Formula & System & Functional & Remark & Result \\
\hline
bare W(110) & reaction [S]* + HfCl4 → Cl* + [S]HfCl3* at a full inhibitor layer of butanethiol (bound by BuSH → C4H9* + S* + ½ H2; 2.7 per nm²), 1.48 nm² cell & r2SCAN+rVV10 & not checked against measurements & reaction energy (from the separated reactants to the adsorbed products) -0.64 eV; reaction energy (from the separated reactants to the separated products) 4.13 eV \\
the reaction AlH3(N(CH3)3)* → AlH3* + N(CH3)3* on Ni(111) & - & r2SCAN+rVV10//rev-vdW-DF2 & this method puts whole depositions too far uphill & reaction energy (each species adsorbed separately) 0.76 eV \\
Al(C₂H₅)Cl* → AlCl* + C₂H₅* on Al/Sc-terminated Al₃Sc(111) & - & optB88-vdW//rev-vdW-DF2 & this method puts whole depositions too far uphill & reaction energy (each species adsorbed separately) 0.40 eV \\
reaction SiF* + H* → HF* + Si* on Si-terminated NiSi₂(111) & - & rev-vdW-DF2 & not checked against measurements & reaction energy (each species adsorbed separately) 1.00 eV \\
surface reaction AlI₂* → AlI* + I* on the Al-terminated γ-TiAl(110) surface & - & RPBE//rev-vdW-DF2 & this method puts whole depositions too far uphill & reaction energy (each species adsorbed separately) 0.13 eV \\
amorphous SiO2 with 4.1 OH per nm² & reaction O-[C8H11O2Si]* + HfCp(NMe2)3 → O-Hf(C5H5)(NMe2)2* + [C8H11O2Si]NMe2 (HfCp(NMe2)3 = (cyclopentadienyl)tris(dimethylamido)hafnium) at a full inhibitor layer of trimethoxy(phenyl)silane (bound by SiPh(OMe)3 + H* → SiC8H11O2* + CH4O; 2.1 per nm²), less one molecule per cell,, 1.45 nm² cell & ωB97M-V//r2SCAN+rVV10 & not checked against measurements; one patch of a glass that a learned potential made; the reference layer relaxed to a lower form; the slab has a lower form & reaction energy (from the separated reactants to the adsorbed products) -0.29 eV; reaction energy (from the separated reactants to the separated products) 0.02 eV \\
surface reaction H₂(ad) → 2 H(ad) on Ru(0001) with coadsorbed CO (9.8 nm⁻²) & 1.02 nm² cell & RPBE//rev-vdW-DF2 & not checked against measurements & reaction energy (each species adsorbed separately) -0.58 eV \\
the reaction SiH4* + F* → SiH3* + HF* on Si-terminated NbSi2(10-12) & - & optB88-vdW//rev-vdW-DF2 & not checked against measurements & reaction energy (each species adsorbed separately) 0.94 eV \\
bare TiN(100) & reaction [C4H7O]* + MoOCl4 → Cl* + [C4H7O]MoOCl3* at a full inhibitor layer of butanal (bound by butanal → C4H7O* + ½ H2; 5.6 per nm²), 1.78 nm² cell & optB88-vdW//r2SCAN+rVV10 & not checked against measurements & reaction energy (from the separated reactants to the adsorbed products) -0.83 eV \\
the reaction CH3N(CH3)CH2C(CH3)(O)O* + O* → CH3N(CH3)CHC(CH3)(O)O* + OH* on Cu(111) & - & RPBE//rev-vdW-DF2 & not checked against measurements & reaction energy (each species adsorbed separately) 0.00 eV \\
the reaction RhCl(CO)* → Rh(CO)* + Cl* on Si-terminated MnP-type RhSi(011) (axes b < a < c) & - & optB88-vdW//rev-vdW-DF2 & this method puts whole depositions too far uphill & reaction energy (each species adsorbed separately) -0.22 eV \\
*CH₂CHCHC → *CHCHCHC + *H over Rh(211) & - & RPBE//rev-vdW-DF2 & not checked against measurements & reaction energy (each species adsorbed separately) 0.15 eV \\
CH₃N(CH₂)CH₂CH₂N(CH₃)CH₃* → CH₃N(CH₃)CH₂CH₂NCH₃* + CH₂* on Ni/Si-terminated NiSi(111) & - & optB88-vdW//rev-vdW-DF2 & not checked against measurements & reaction energy (each species adsorbed separately) -0.96 eV \\
Si(110) with a monolayer of H (one on each outermost Si atom) & etch step H(g) → H (on the site's own Si), with the surface's Si-Si (the named bond) parted (the first reaction of H• near the Si-Si back bond of (*Si)(*SiH)SiH2; once the site has reacted with 1 H2), 1.25 nm² cell & RPBE//r2SCAN+rVV10 & not checked against measurements & reaction energy (from the separated reactants to the product) -1.58 eV \\
clean Mo(110) & reaction MoO2Cl2 → MoO2Cl* + Cl* at a full inhibitor layer of bis(dimethylamino)dimethylsilane (bound by SiMe2(NMe2)2 → SiC6H17N2* + ½ H2; 2.0 per nm²), 1.54 nm² cell & optB88-vdW//r2SCAN+rVV10 & not checked against measurements; the inhibitors move aside, over an unknown barrier & reaction energy (from the separated reactants to the adsorbed products) -4.53 eV \\
clean Ir(111) & reaction MoOCl4 → MoOCl3* + Cl*, 1.02 nm² cell & RPBE//r2SCAN+rVV10 & not checked against measurements; other bonds change too & reaction energy (from the separated reactants to the adsorbed products) -0.78 eV \\
Al₂O₃ with an amorphous structure & reaction Al-O + H2O → Al-OH + H-O of one molecule with one Al-O bond, at one 1.78 Å bond picked as typical, with the attacked Al bonded to 5 O, and the leaving O to 3 Al at angles of 129° and 136° to the bond & r2SCAN on r2SCAN+rVV10 geometries & the same calculation in r2SCAN+rVV10 missed its lab check on reaction energies; a learned potential made the glass; other bonds change too; the search is unsure in glasses with a metal; the attacked bond doesn't fully break & reaction energy (from the free gas and the empty glass, negative if favourable) 0.57 eV \\
reaction NiCl* → Ni* + Cl* on Ni-terminated δ-Ni2Si(100) (axes b < a < c) & - & optB88-vdW//rev-vdW-DF2 & this method puts whole depositions too far uphill & reaction energy (each species adsorbed separately) 0.05 eV \\
elementary step cyclo[C(CH₂CH₃)(SiH₂)CHCHCHCH]_ads → cyclo[C(CH₂CH₃)(SiH)CHCHCHCH]_ads + H_ads at the Si-terminated CoSi₂(111) surface & - & RPBE//rev-vdW-DF2 & not checked against measurements & reaction energy (each species adsorbed separately) -0.69 eV \\
amorphous HfO2 & reaction Hf-O + HBr → Hf-Br + H-O of one molecule with one Hf-O bond, at one 1.92 Å bond picked for a low transition state, with the attacked Hf bonded to 7 O, and the leaving O to 2 Hf at an angle of 113° to the bond & rev-vdW-DF2 on r2SCAN+rVV10 geometries & the same calculation in r2SCAN+rVV10 missed its lab check on reaction energies; a learned potential made the glass; other bonds change too; the search is unsure in glasses with a metal; the molecule falls apart with no barrier; the attacked bond doesn't fully break & reaction energy (from the free gas and the empty glass, negative if favourable) 0.02 eV \\
reaction Mo((CH3)3CN)2(N(CH3)2)* → Mo((CH3)3CN)2* + N(CH3)2* on Si-terminated Mo3Si(110) & - & r2SCAN+rVV10//rev-vdW-DF2 & this method puts whole depositions too far uphill & reaction energy (each species adsorbed separately) -0.50 eV \\
native copper oxide modeled as Cu₂O(100) with 5.6 bridging OH nm⁻² & reaction Hacac → acac* + H* (by O-H scission; Hacac = acetylacetone (enol)), 1.43 nm² cell & rev-vdW-DF2//r2SCAN+rVV10 & not checked against measurements & reaction energy (from the separated reactants to the adsorbed products, with the surface annealed) -0.71 eV \\
reaction Al(C2H5)2(Cp)* → Al(C2H5)2* + (Cp)* on Al/Co-terminated CoAl(110) & - & rev-vdW-DF2 & this method puts whole depositions too far uphill & reaction energy (each species adsorbed separately) 0.27 eV \\
reaction Co(iPr-dad)* → Co* + iPr-dad* on Co/Si-terminated CoSi(100) & iPr-dad: 1,4-diisopropyl-1,4-diazabutadiene & optB88-vdW//rev-vdW-DF2 & this method puts whole depositions too far uphill & reaction energy (each species adsorbed separately) 0.86 eV \\
reaction TiBr4* + SiH3* → TiBr3* + SiH3Br* on Si-terminated TiSi(210) (axes b < c < a) & - & r2SCAN+rVV10//rev-vdW-DF2 & this method puts whole depositions too far uphill & reaction energy (each species adsorbed separately) -0.14 eV \\
*CCCCC → *CCC + *C2 on the Al-terminated (110) facet of Al₃Ti & - & RPBE//rev-vdW-DF2 & not checked against measurements & reaction energy (each species adsorbed separately) -0.78 eV \\
hydroxylated m-ZrO₂(1̄11) with 4.5 bridging OH/nm² & reaction O-H* + Mo(PhEt)2 → O-Mo(PhEt)(PhEt·H)* (Mo(PhEt)2 = bis(ethylbenzene)molybdenum), 1.33 nm² cell & r2SCAN+rVV10 & not checked against measurements & reaction energy (from the separated reactants to the adsorbed products) -0.49 eV \\
reaction Rh(acac)(CO)* → Rh(CO)* + acac* on Al/Rh-terminated RhAl(110) & acac: acetylacetonate & optB88-vdW//rev-vdW-DF2 & this method puts whole depositions too far uphill & reaction energy (each species adsorbed separately) 0.27 eV \\
amorphous InGaZnO4 with 6.9 OH per nm² & reaction O-H* + O-Sn(NMe2)3* → (O)2Sn(NMe2)2* + HNMe2 (later ligand exchange; following O-H* + Sn(NMe2)4 → O-Sn(NMe2)3* + HNMe2; the grafted Sn is bonded to two O of the surface), 1.16 nm² cell & HSE06-D3(BJ)//r2SCAN+rVV10 & not checked against measurements; one patch of a glass that a learned potential made & reaction energy (to the separated products, at the best site found) 1.45 eV \\
bond scission of adsorbed CHCHC that gives CHC* and CH* on Si-terminated WSi₂(112) with the tetragonal crystal structure & - & optB88-vdW//rev-vdW-DF2 & not checked against measurements; the surface itself rearranges & reaction energy (each species adsorbed separately) 0.14 eV \\
dissociation of adsorbed SiBrCl₂ into SiBrCl* and Cl* on Si-terminated C54 TiSi₂(111) & - & rev-vdW-DF2 & not checked against measurements & reaction energy (each species adsorbed separately) 0.08 eV \\
*Al(CH₃)ClF → *AlClF + *CH₃ on the Al-terminated (110) facet of Al₃Ta & - & r2SCAN+rVV10//rev-vdW-DF2 & this method puts whole depositions too far uphill & reaction energy (each species adsorbed separately) 0.83 eV \\